DFT results

β-Ga2O3, complex formed by Ge at the Ga position and F at the O position, defect charge 0, 3-fold O site (O–Ga 1.84–1.94 Å) and 4-fold Ga site (Ga–O 1.84–1.87 Å) / r²SCAN / net atomic charge from Bader analysis for one Ga atom 1.9 Å from the center of the defect 1.82 e / net atomic charge from Bader analysis for one O atom 2.4 Å from the center of the defect -1.29 e / net atomic charge from Bader analysis for one O atom 2.5 Å from the center of the defect -1.31 e / net atomic charge from Bader analysis for one Ga atom 2.7 Å from the center of the defect 2.00 e / net atomic charge from Bader analysis for one O atom 2.7 Å from the center of the defect -1.30 e / net atomic charge from Bader analysis for one O atom 2.8 Å from the center of the defect -1.29 e